With r2SCAN meta-GGA, we obtain for CsKCaH₄ (I4mm, tetragonal) a nearest neighbours (Ca–H) of 2.25 Å, a nearest neighbours (Cs–H) of 2.95 Å and a nearest neighbours (K–H) of 3.02 Å.
With r2SCAN meta-GGA, we obtain for ZrTi₅Ga₃ (P6₃/mcm, hexagonal) a nearest neighbours (Ti–Ga) of 2.58 Å, a nearest neighbours (Ti–Ti) of 2.79 Å and a nearest neighbours (Zr–Zr) of 2.79 Å.
Calculations on Pd₂AuAs (Cmcm, orthorhombic) with r2SCAN meta-GGA yield a nearest neighbours (Pd–As) of 2.48 Å and a nearest neighbours (Au–As) of 2.87 Å.
Calculations on SrNi₂In₃ (Cmcm, orthorhombic) with r2SCAN meta-GGA yield a nearest neighbours (Ni–In) of 2.55 Å and a nearest neighbours (Sr–In) of 3.36 Å.
With r2SCAN+rVV10, we obtain for ZnGeSe₂ (P3m1, trigonal) a nearest neighbours (Zn–Se) of 2.44 Å and a nearest neighbours (Ge–Se) of 2.63 Å.
With r2SCAN+U, we obtain for Zn₂TaMoO₆ (P2₁/m, monoclinic) a nearest neighbours (Ta–O) of 1.95 Å, a nearest neighbours (Zn–O) of 1.99 Å and a nearest neighbours (Mo–O) of 2.12 Å.
With r2SCAN meta-GGA, we obtain for Ba₂Pd₂In₃ (C2/m, monoclinic) a nearest neighbours (Pd–In) of 2.77 Å and a nearest neighbours (Ba–Pd) of 3.29 Å.
Calculations on Sr₂PdAu₃Bi₄ (P4̄m2, tetragonal) with r2SCAN+rVV10 yield a nearest neighbours (Au–Bi) of 2.73 Å, a nearest neighbours (Pd–Bi) of 2.81 Å and a nearest neighbours (Sr–Pd) of 3.61 Å.
With r2SCAN+rVV10, we obtain for C₁₅H₂₃NO (C2, monoclinic) a nearest neighbours (H–O) of 0.97 Å, a nearest neighbours (C–H) of 1.08 Å, a nearest neighbours (C–C) of 1.39 Å, a nearest neighbours (C–N) of 1.45 Å and a nearest neighbours (C–O) of 1.45 Å.
With r2SCAN+rVV10, we obtain for NaSrBiSe3 (P21/m) a nearest neighbours (Bi–Se) of 2.79 Å, a nearest neighbours (Na–Se) of 2.96 Å and a nearest neighbours (Sr–Se) of 3.05 Å.
With r2SCAN+rVV10, we obtain for thiodithiazyl dichloride (P2₁, monoclinic) a nearest neighbours (N–S) of 1.55 Å and a nearest neighbours (S–Cl) of 2.26 Å.
With r2SCAN meta-GGA, we obtain for Rb₆Zn₂O₅ (C2/m, monoclinic) a nearest neighbours (Zn–O) of 1.87 Å and a nearest neighbours (Rb–O) of 2.71 Å.
Calculations on FrRbSnO₃ (C2/c, monoclinic) with r2SCAN meta-GGA yield a nearest neighbours (Sn–O) of 1.95 Å, a nearest neighbours (Rb–O) of 2.80 Å and a nearest neighbours (Fr–O) of 3.04 Å.
Calculations on Hf₃Fe₂Ga₆ (Pmmn, orthorhombic) with r2SCAN meta-GGA yield a nearest neighbours (Fe–Ga) of 2.48 Å, a nearest neighbours (Ga–Ga) of 2.54 Å and a nearest neighbours (Hf–Ga) of 2.71 Å.
With r2SCAN meta-GGA, we obtain for CaYPd₄In₂ (P6̄m2, hexagonal) a nearest neighbours (Pd–In) of 2.74 Å, a nearest neighbours (Y–Pd) of 2.93 Å and a nearest neighbours (Ca–Pd) of 3.03 Å.
With r2SCAN+rVV10, we obtain for PuSbCl6 (R-3) a nearest neighbours (Sb–Cl) of 2.66 Å and a nearest neighbours (Pu–Cl) of 2.73 Å.
Calculations on Sc₃C₂F (Immm, orthorhombic) with r2SCAN meta-GGA yield a nearest neighbours (Sc–C) of 2.25 Å and a nearest neighbours (Sc–F) of 2.31 Å.
With r2SCAN meta-GGA, we obtain for GdNi₁₂B₆ (R3̄m, rhombohedral) a nearest neighbours (Ni–B) of 2.02 Å and a nearest neighbours (Gd–Ni) of 3.05 Å.
Calculations on NaMgInCl₆ (P3̄1c, trigonal) with r2SCAN+rVV10 yield a nearest neighbours (Mg–Cl) of 2.50 Å, a nearest neighbours (In–Cl) of 2.52 Å and a nearest neighbours (Na–Cl) of 2.79 Å.
With r2SCAN+rVV10, we obtain for KBiSn₂F₈ (P2/m, monoclinic) a nearest neighbours (Sn–F) of 2.10 Å, a nearest neighbours (Bi–F) of 2.23 Å and a nearest neighbours (K–F) of 2.62 Å.
With r2SCAN+rVV10, we obtain for Y₃ZnTe₂ (Immm, orthorhombic) a nearest neighbours (Y–Zn) of 2.90 Å and a nearest neighbours (Y–Te) of 3.05 Å.
With r2SCAN+rVV10, we obtain for RbNaCaCl₄ (Imma, orthorhombic) a nearest neighbours (Ca–Cl) of 2.73 Å, a nearest neighbours (Na–Cl) of 2.82 Å and a nearest neighbours (Rb–Cl) of 3.06 Å.
With r2SCAN+rVV10, we obtain for CsNaNbBr6 (P-31c) a nearest neighbours (Nb–Br) of 2.58 Å, a nearest neighbours (Na–Br) of 2.90 Å and a nearest neighbours (Cs–Br) of 3.56 Å.
Calculations on Sr2H3Cl (P-3m1) with r2SCAN meta-GGA yield a nearest neighbours (Sr–H) of 2.40 Å, a nearest neighbours (H–H) of 2.62 Å and a nearest neighbours (Sr–Cl) of 3.15 Å.